First-principles data

## Be1 Cs4 P2 (R-3m)
HSE06 results
G_H: 6.68 GPa
Hill-averaged Young's modulus: 17.40 GPa
elastic stiffness c11: 24.60 GPa
elastic stiffness c12: 11.97 GPa
elastic stiffness c13: 6.06 GPa
elastic stiffness c33: 34.27 GPa

## Al1 In1 S3 (Cmc21)
r²SCAN+D3(BJ) results
G_H: 19.12 GPa
Hill-averaged Young's modulus: 49.43 GPa
Poisson's ratio (Hill): 0.292

## Cu2SnSeTe2 (Cmc21)
PET-OMAD-S (machine-learned potential) results
G_H: 16.76 GPa
Hill-averaged Young's modulus: 45.59 GPa
maximum zone-centre phonon frequency ω_max of the modelled cell: 199.5 cm⁻¹
Poisson's ratio (Hill): 0.360
polycrystalline longitudinal sound velocity: 3.543 km s⁻¹
transverse elastic wave velocity in the polycrystal: 1.658 km s⁻¹

## CoPSe (Pca21)
PBEsol results
G_H: 119.6 GPa
Hill-averaged Young's modulus: 287.0 GPa
Poisson's ratio (Hill): 0.200
polycrystalline longitudinal sound velocity: 6.918 km s⁻¹
transverse elastic wave velocity in the polycrystal: 4.238 km s⁻¹

## Pt1 Zn1 Zr4 (C2/m)
PET-OMAD-S (machine-learned potential) results
G_H: 37.05 GPa
Hill-averaged Young's modulus: 100.3 GPa
Poisson's ratio (Hill): 0.354
polycrystalline longitudinal sound velocity: 4.300 km s⁻¹
transverse elastic wave velocity in the polycrystal: 2.045 km s⁻¹
Debye temperature (elastic): 254.3 K

## Sc4 Y1 (I4/m)
PET-OMAD-S (machine-learned potential) results
G_H: 23.84 GPa
Hill-averaged Young's modulus: 60.91 GPa
elastic stiffness c11: 72.77 GPa
elastic stiffness c12: 29.85 GPa
elastic stiffness c13: 34.60 GPa
elastic stiffness c33: 66.97 GPa

## As4 La1 P2 Y5 (C2/m)
PET-OMat-S (machine-learned potential) results
G_H: 47.55 GPa
Hill-averaged Young's modulus: 117.5 GPa
maximum zone-centre phonon frequency ω_max of the modelled cell: 260.1 cm⁻¹
energy of mixing ΔE_mix (reference states: La3PAs2 and Y3PAs2, both in space group Immm): 9.814 meV atom⁻¹
Poisson's ratio (Hill): 0.236
polycrystalline longitudinal sound velocity: 5.116 km s⁻¹

## aluminium monoselenide (Cm)
vdW-DF2 results
G_H: 14.63 GPa
Hill-averaged Young's modulus: 37.01 GPa
Poisson's ratio (Hill): 0.265

## Ga1 Mo1 O3 (C2/c)
PBEsol results
remark: not the ground state
G_H: 38.94 GPa
Hill-averaged Young's modulus: 107.8 GPa
max. atomic spin moment m_s: 1.861 Bohr magnetons
Poisson's ratio (Hill): 0.384
polycrystalline longitudinal sound velocity: 6.120 km s⁻¹
transverse elastic wave velocity in the polycrystal: 2.652 km s⁻¹

## HfTe5 (Cm)
rVV10 results
G_H: 13.09 GPa
Hill-averaged Young's modulus: 33.11 GPa
Poisson's ratio (Hill): 0.264

## Pb6 S1 Se5 (P-62m)
r2SCAN results
G_H: 24.83 GPa
Hill-averaged Young's modulus: 64.09 GPa
energy of mixing ΔE_mix (reference states: PbS and PbSe, both in space group P63/mmc): 2.897 meV atom⁻¹
Poisson's ratio (Hill): 0.291
polycrystalline longitudinal sound velocity: 3.271 km s⁻¹
transverse elastic wave velocity in the polycrystal: 1.777 km s⁻¹

## Pt1 Se4 Y5 (I4/mmm)
PBEsol results
G_H: 39.10 GPa
Hill-averaged Young's modulus: 101.5 GPa
elastic stiffness c11: 138.0 GPa
elastic stiffness c12: 94.15 GPa
elastic stiffness c13: 38.21 GPa
elastic stiffness c33: 143.1 GPa

## FeCoPt5Ni3 (Cm)
EAM (force field) results
G_H: 57.02 GPa
Hill-averaged Young's modulus: 157.3 GPa
maximum zone-centre phonon frequency ω_max of the modelled cell: 243.8 cm⁻¹
energy of mixing ΔE_mix (reference states: Co2Pt5Ni3 and Fe2Pt5Ni3, both in space group C2/m): -0.701 meV atom⁻¹
Poisson's ratio (Hill): 0.379
polycrystalline longitudinal sound velocity: 4.206 km s⁻¹

## Br2 Se2 Zr1 (P-1)
PET-MAD-S 1.6+D3(BJ) (machine-learned potential) results
G_H: 13.93 GPa
Hill-averaged Young's modulus: 34.56 GPa
Poisson's ratio (Hill): 0.241

## La3 P2 S4 Y3 (Cm)
PET-MAD-S 1.6 (machine-learned potential) results
G_H: 45.31 GPa
Hill-averaged Young's modulus: 113.5 GPa
maximum zone-centre phonon frequency ω_max of the modelled cell: 287.9 cm⁻¹
energy of mixing ΔE_mix (reference states: Y3PS2 and La3PS2, both in space group C2/m): 26.53 meV atom⁻¹
Poisson's ratio (Hill): 0.252
polycrystalline longitudinal sound velocity: 5.213 km s⁻¹

## Cr1 Hf7 N4 Zn4 (Cm)
MACE-MPA-0 (machine-learned potential) results
G_H: 67.75 GPa
Hill-averaged Young's modulus: 172.3 GPa
maximum zone-centre phonon frequency ω_max of the modelled cell: 397.0 cm⁻¹
energy of mixing ΔE_mix (reference states: Cr2ZnN and Hf2ZnN, both in space group P63/mmc): 22.03 meV atom⁻¹
Poisson's ratio (Hill): 0.271
polycrystalline longitudinal sound velocity: 4.410 km s⁻¹